Within MACE-MPA-0 (machine-learned potential), tetragonal RuCoAl2 in I4mm is found to have a shear modulus (Hill average) of 118.3 GPa, a Young's modulus (Hill average) of 293.7 GPa, a highest zone-centre vibration of the computed cell of 382.1 cm⁻¹, an energy relative to the P4/mmm order with 33% unlike pairs of -7.709 meV/atom, a Poisson's ratio (Hill average) of 0.242 and a longitudinal speed of sound in a polycrystal of 7.038 km/s.
Within DFT-LDA, orthorhombic In2O3 (diindium trioxide) in Pbcn ((001) biaxial strain, ε = +0.5%) (remark: doubtful) is found to have a hole mass (harmonic mean over directions) of 2.268 m_e.
tetragonal NaCuCdTe2 in P-4m2 was studied in PET-OMat-S (machine-learned potential) (remark: without LO-TO splitting), where its highest zone-center phonon frequency equals 224 cm-1.
Within MACE-MPA-0 (machine-learned potential), monoclinic Mg2Zn3O5 in Cm is found to have a bulk modulus of 124 GPa.
Within SevenNet-l3i5 (machine-learned potential), MoSi2C3 in Imm2 is found to have a volume of 11.2 Å³/atom.
rhombohedral YAlN2 in R-3m (at 12 GPa) was studied in DFT (PBEsol), where its calculated band gap equals 0.38 eV.
Within DFT (PBE), rhombohedral PdAu in R-3m (+2.25% biaxial (0001) strain at constant perpendicular cell length) is found to have a density of states within about 0.2 eV of the Fermi level of 0.657 states/eV per atom and a mean Fermi velocity of 4.944 10⁵ m/s.
Within r2SCAN meta-GGA, KTlI2 in P-3m1 is found to have a lowest optical phonon at the zone centre (negative if imaginary) of 37.06 cm⁻¹.
Within WC, rhombohedral Zr2TaNb2N5 in R3m is found to have a volume of 11.1 Å³/atom.
trigonal Ti3Nb3Al2C4 in P3m1 was studied in DFT (PBE), where its volume equals 13.1 Å³/atom.
Within PET-OMat-S (machine-learned potential), monoclinic Pt2Ni2GeSi3 in Pm is found to have a bulk modulus of 160 GPa.
zinc-blende aluminum monophosphide in F-43m (+2.25% biaxial (001) strain at constant perpendicular cell length) was studied in HSE06 hybrid DFT, where its calculated smallest direct gap equals 3.557 eV. Experimentally, unstrained AlP (zincblende, F-43m) has a smallest direct gap of 3.62 eV (300 K, excitonic gap, photoluminescence).
trigonal InGaN2 in P3m1 ((11-20) biaxial strain, ε = -3%) was studied in AM05, where its mean electron effective mass equals 0.07 m_e.
Within DFT (PBEsol), orthorhombic ZnNi2O4 in Imma (uniaxial strain ∥ [100]: -1.5%) is found to have a net magnetic moment of 0.12 μB/atom.
Within DFT (PBE), triclinic HfNF in P-1 ((001) biaxial strain, ε = +1%) is found to have a volume of 13.9 Å³/atom.
Within DFT (PBEsol), monoclinic ZrTiSn2Se8 in P2/m (remark: doubtful: it includes the strain energy of another functional's geometry) is found to have a formation energy of -0.73 eV/atom.
Within DFT (PBE), monoclinic Ga2AlN3 in Cm is found to have a volume of 11.5 Å³/atom.
Within DFT (PBEsol), tetragonal ZnFeO2 in P4/mmm is found to have a density of states at the Fermi level of 0.571 states/eV per atom, a mean Fermi velocity of 2.221 10⁵ m/s, a spin polarisation near the Fermi level of -97.73 % and a largest spin moment on one atom of 3.416 μB.
NaCl-type lanthanum monoantimonide (+2% biaxial (001) strain at constant perpendicular cell length) was studied in DFT (PBEsol), where its energy relative to the unstrained cell equals 11.71 meV/atom and its mean in-plane stress, positive in tension equals 2.797 GPa.
Within revPBE+D3(BJ), rhombohedral NaGaSTe in R3m is found to have a mean electron effective mass of 0.14 m_e.
Within DFT (PBEsol), orthorhombic TiWAs2 in Imm2 is found to have a lattice constant a of 3.329 Å, a lattice constant b of 3.390 Å, a lattice constant c of 11.39 Å, a density of 9.853 g/cm³, a mean distance to the nearest neighbour of 2.537 Å and a shortest distance from As to its first shell of neighbours of 2.529 Å.
hexagonal Ca2Y2CSb2 in P-6m2 was studied in PET-MAD-S 1.6 (machine-learned potential) (remark: without LO-TO splitting), where its highest zone-center phonon frequency equals 414 cm-1.
Within r2SCAN meta-GGA, low cristobalite (silicon(IV) oxide) is found to have a formation energy of -3.05 eV/atom. Experiment gives it a formation enthalpy of -909.5 kJ/mol (α-cristobalite, 298 K).
InGaTe2 in I222 (-1% biaxial strain in the (010) plane) was studied in DFT (PBEsol), where its volume equals 28.2 Å³/atom.
NiCuAl2 in P4/mmm (on the lattice of RuCuAl2) was studied in DFT-LDA, where its density of states within about 0.2 eV of the Fermi level equals 0.230 states/eV per atom and its largest spin moment on one atom equals 0.000 μB.
Within DFT (PBE), cubic MgW2 in Fd-3m is found to have a bulk modulus of 166 GPa.
Within r2SCAN meta-GGA, tetragonal CdScAlTe4 in I-4 is found to have a mean electron effective mass of 0.45 m_e.
Within MACE-MPA-0 (machine-learned potential), trigonal Cd4SSeTe2 in P3m1 is found to have a bulk modulus of 38 GPa.
cubic Laves phase YIr2 was studied in DFT (PBE) (remark: without LO-TO splitting), where its highest zone-center phonon frequency equals 221 cm-1.
Within PBE+D3, trigonal GeSSe in P3m1 ((0001) biaxial strain, ε = -1.6%) is found to have a lowest optical phonon at the zone centre (negative if imaginary) of 110.7 cm⁻¹.
trigonal Sn2GeSeTe2 in P-3m1 was studied in optB88-vdW, where its lowest optical phonon at the zone centre (negative if imaginary) equals -67.25 cm⁻¹.
Within PET-OMat-S+D3(BJ) (machine-learned potential), HfPtS2Se2 in Pm is found to have a formation energy of -0.90 eV/atom.